First-principles data

crystal & symmetry & case & method & result \\
\hline
Y3Cu4Al2 & C2/m & - & PET-OMat-S (machine-learned potential) & Hill-averaged shear modulus G$_H$ 26.96 GPa; Hill-averaged Young's modulus 72.52 GPa; Poisson's ratio from the Hill-averaged bulk and shear moduli 0.345; polycrystalline longitudinal elastic wave velocity v$_l$ 4.541 km s⁻¹; isotropic aggregate V$_S$ 2.208 km s⁻¹; Debye temperature from elastic constants 275.9 K \\
Al2 Co1 Fe1 Ir2 Mn2 & P-4m2 & - & PET-OMat-S (machine-learned potential) & Hill-averaged shear modulus G$_H$ 94.81 GPa; Hill-averaged Young's modulus 245.2 GPa; c$_{11}$ 349.5 GPa; c$_{12}$ 81.98 GPa; c$_{13}$ 159.3 GPa; c$_{33}$ 275.0 GPa \\
Cd3SbCl3 & Pm-3m & on the lattice of Cd3SbBr3 & PET-OMat-S (machine-learned potential) & Hill-averaged shear modulus G$_H$ 13.99 GPa; Hill-averaged Young's modulus 35.75 GPa; c$_{11}$ 47.55 GPa; c$_{12}$ 16.36 GPa; c$_{44}$ 13.02 GPa; Poisson's ratio from the Hill-averaged bulk and shear moduli 0.277 \\
Ba4AgP & P2/m & - & PET-OMat-S (machine-learned potential) & Hill-averaged shear modulus G$_H$ 4.54 GPa; Hill-averaged Young's modulus 11.98 GPa; Poisson's ratio from the Hill-averaged bulk and shear moduli 0.320; polycrystalline longitudinal elastic wave velocity v$_l$ 2.152 km s⁻¹; isotropic aggregate V$_S$ 1.108 km s⁻¹; Debye temperature from elastic constants 99.28 K \\
Ge2 Mn1 & I4/mmm & - & PET-OMat-S (machine-learned potential) & Hill-averaged shear modulus G$_H$ 67.39 GPa; Hill-averaged Young's modulus 174.9 GPa; c$_{11}$ 203.3 GPa; c$_{12}$ 139.3 GPa; c$_{13}$ 103.3 GPa; c$_{33}$ 201.8 GPa \\
Be1 Fe1 Si1 & I4mm & - & DFT-PBEsol & Hill-averaged shear modulus G$_H$ 177.5 GPa; Hill-averaged Young's modulus 416.7 GPa; c$_{11}$ 376.4 GPa; c$_{12}$ 126.7 GPa; c$_{13}$ 113.5 GPa \\
Mg3 Mn3 Se2 Te4 & P3m1 & - & MACE-MPA-0 (machine-learned potential) & Hill-averaged shear modulus G$_H$ 11.95 GPa; Hill-averaged Young's modulus 32.39 GPa; c$_{11}$ 53.85 GPa; c$_{12}$ 29.58 GPa; c$_{13}$ 26.45 GPa; c$_{33}$ 64.43 GPa \\
Au1 Ga6 Sr1 & P4/mmm & - & MACE-MPA-0 (machine-learned potential) & Hill-averaged shear modulus G$_H$ 23.96 GPa; Hill-averaged Young's modulus 63.05 GPa; c$_{11}$ 81.75 GPa; c$_{12}$ 38.81 GPa; c$_{13}$ 45.82 GPa; c$_{33}$ 91.36 GPa \\
PbGe4SiN8 & I-4 & - & DFT-PBEsol & Hill-averaged shear modulus G$_H$ 76.58 GPa; Hill-averaged Young's modulus 200.2 GPa; c$_{11}$ 228.9 GPa; c$_{12}$ 149.2 GPa; c$_{13}$ 141.6 GPa \\
Zr4CoPdP2 & Pm & - & PET-OMat-S (machine-learned potential) & Hill-averaged shear modulus G$_H$ 61.53 GPa; Hill-averaged Young's modulus 161.2 GPa; Poisson's ratio from the Hill-averaged bulk and shear moduli 0.310; polycrystalline longitudinal elastic wave velocity v$_l$ 5.640 km s⁻¹; isotropic aggregate V$_S$ 2.959 km s⁻¹; Debye temperature from elastic constants 379.6 K \\
Mo1 Ta1 & Fd-3m & - & PET-OMat-S (machine-learned potential) & Hill-averaged shear modulus G$_H$ 63.24 GPa; Hill-averaged Young's modulus 173.3 GPa; c$_{11}$ 316.1 GPa; c$_{12}$ 175.4 GPa; c$_{44}$ 58.90 GPa; Poisson's ratio from the Hill-averaged bulk and shear moduli 0.370 \\
Co1 Ge4 Mn3 Y2 & P-4m2 & - & PET-OMat-S (machine-learned potential) & Hill-averaged shear modulus G$_H$ 54.91 GPa; Hill-averaged Young's modulus 140.2 GPa; c$_{11}$ 159.1 GPa; c$_{12}$ 79.11 GPa; c$_{13}$ 76.12 GPa; c$_{33}$ 162.6 GPa \\